Within GW (G₀W₀@r2SCAN), Ca2ZrSnN4 in P2/m (at 4 GPa) is found to have a calculated min. direct gap of 2.212 eV.

Within hybrid DFT (HSE06), Li4CaN2 in I4_1/amd is found to have a calculated min. direct gap of 2.492 eV.